Calculated properties

W at the Σ11 (332) symmetric tilt grain boundary about [1-10] in bcc Mo, substituting on the most compressed Mo site, one solute atom per 0.93 nm² | r2SCAN (remark: this method missed its lab check) | solute segregation energy, referenced to a substitutional site in bulk Mo (negative values favour segregation) 0.05 eV